Computed values

We ran PET-OMat-S+D3(BJ) (machine-learned potential) on Ag4Na4SeSTe2 in I4mm, no. 107 (+3.6% biaxial strain in the (001) plane) and found that its volume is 23.1 Å³/atom.

We ran GGA-PBEsol on ScInGaAlO6 in R3 (+3% biaxial strain in the (0001) plane) and found that its mean in-plane stress, positive in tension is 11.18 GPa.

When InGaSb2 in P3m1 is calculated with DFT-LDA, the bulk modulus is 50 GPa.

When Ga3AlSc2N6 in Cm, no. 8 is calculated with MACE-MPA-0 (machine-learned potential), the bulk modulus is 164 GPa.

We ran PET-OMat-S (machine-learned potential) on a nanosheet of ScInSTe2 (-2% biaxial strain in its plane) and found that its energy relative to the unstrained cell is 5.838 meV/atom and its mean in-plane stress, positive in tension is -1.621 N/m.

We ran GGA-PBEsol on AlBiS3 in R3c, no. 161 (at 0.5 GPa) and found that its volume is 20.8 Å³/atom.

We ran PW91 on ZrAu2PbSe4 in Imm2, no. 44 (remark: doubtful: it includes the strain energy of another functional's geometry) and found that its formation energy is -0.41 eV/atom.

We ran GGA-PBE on Pb2HfRuO6 in P4/mmm (at 3 GPa) and found that its lattice constant a is 4.053 Å, its lattice constant c is 8.120 Å, its density is 9.833 g/cm³, its mean distance to the nearest neighbour is 2.171 Å, its shortest distance from Ru to its first shell of neighbours is 1.978 Å and its longest distance from Ru to its first shell of neighbours is 2.027 Å.

When Bi3As5 in R3m, no. 160 is calculated with MACE-MPA-0 (machine-learned potential) (remark: doubtful: it relaxed to a cell whose proportions differ from the given one's by over 8%; without LO-TO splitting), the highest zone-center phonon is 187 cm-1.

When zinc-blende gallium mononitride is calculated with GGA-PBE, the mean electronic relative permittivity is 6.123, the long-wavelength refractive index (mean over directions) is 2.474 and the birefringence (extraordinary less ordinary index) is 0.000. In experiments on it, the electronic permittivity is 5.35 (zinc blende, single crystal, 300 K) and the refractive index is 2.349 (β, cubic, single crystal, at 500 nm, 298 K).

We ran GGA-PBE on rutile GeO2 in P42/mnm (+1.5% biaxial strain in the (001) plane) and found that its lowest optical phonon at the zone centre (negative if imaginary) is 156.8 cm⁻¹.

When In5NAs4 in R3m (+2.25% shear strain between [0001] and [1-100]) is calculated with GFN1-xTB (tight binding) (remark: doubtful: the cells may differ in a second way, such as a distortion that only some of them made, so their differences needn't come from the stated change), the energy relative to the unstrained cell is -1.079 meV/atom and the shear stress is 0.184 GPa.